DFT results

At the r2SCAN level, W$_{17}$O$_{47}$ in P2/m shows a density of states at the Fermi level with spin-orbit coupling of 0.16 per eV per atom and a cohesive energy per atom with spin-orbit coupling (SOC) of 6.40 eV atom⁻¹.
According to r2SCAN+rVV10, InTe in Fm$\bar{3}$m has a density of states at the Fermi level with spin-orbit coupling of 0.45 per eV per atom.
According to r2SCAN, Zr$_{6}$SiSb$_{2}$ in P$\bar{6}$2m has a density of states at the Fermi level with spin-orbit coupling of 0.31 per eV per atom.
According to r2SCAN, BiAg$_{3}$O$_{4}$ in P$\bar{4}$3n has a density of states at the Fermi level with spin-orbit coupling of 0.47 per eV per atom.
At the r2SCAN level, SnPt$_{2}$Y in P6$_{3}$/mmc shows a density of states at the Fermi level with spin-orbit coupling of 0.45 per eV per atom.
According to r2SCAN+rVV10, Sr2Au in C2/m has a density of states at the Fermi level with spin-orbit coupling of 0.76 per eV per atom.
According to r2SCAN, SrPt5 in P6/mmm has a density of states at the Fermi level with spin-orbit coupling of 0.50 per eV per atom.
According to r2SCAN+U, Ir$_{2}$NiBa$_{3}$O$_{9}$ in P6$_{3}$/mmc has a density of states at the Fermi level with spin-orbit coupling of 0.26 per eV per atom.
According to r2SCAN+rVV10, Nd$_{2}$Te$_{5}$ in Cmcm has a density of states at the Fermi level with spin-orbit coupling of 0.17 per eV per atom.
At the r2SCAN level, Mo$_{6}$SbS$_{8}$ in R$\bar{3}$ shows a density of states at the Fermi level with spin-orbit coupling of 0.45 per eV per atom.
At the r2SCAN+rVV10 level, TaTiSe in P4/nmm shows a density of states at the Fermi level with spin-orbit coupling of 0.53 per eV per atom.
According to r2SCAN+rVV10, Hf$_{3}$Te$_{2}$ in I4/mmm has a density of states at the Fermi level with spin-orbit coupling of 0.38 per eV per atom.
According to r2SCAN+rVV10, InPtBa$_{2}$ in Cm has a density of states at the Fermi level with spin-orbit coupling of 0.88 per eV per atom.
At the r2SCAN+rVV10 level, Ta2PtSe2S4 in C2/m shows a density of states at the Fermi level with spin-orbit coupling of 0.13 per eV per atom.
At the r2SCAN level, Ta$_{2}$C in Pnnm shows a density of states at the Fermi level with spin-orbit coupling of 0.19 per eV per atom and a cohesive energy per atom with spin-orbit coupling (SOC) of 8.21 eV atom⁻¹. Measurements on Ta2C (hexagonal) find a cohesive energy of 8.58 eV per atom (atomization energy from thermochemical data at 298 K).
According to r2SCAN+rVV10, Bi$_{2}$Ir in C2/m has a density of states at the Fermi level with spin-orbit coupling of 0.49 per eV per atom.